First-principles data

Compound  System  Theory  Remark  Quadrupole coupling C_Q of ¹⁷O [MHz]
a-InGaZnO₄ at a low density of 5.53 g/cm³  O atom (bonded to 2 In and 1 Ga; 2.44 Å from the defect) at interstitial H (charge -1; as H on metal; nearest metals In at 1.8 Å, In at 2.0 Å, In at 3.3 Å, Zn at 3.4 Å and Ga at 3.4 Å)  LAK on r2SCAN geometries  such values missed their lab check; a learned potential made the glass; usually not the lowest form at this charge  5.33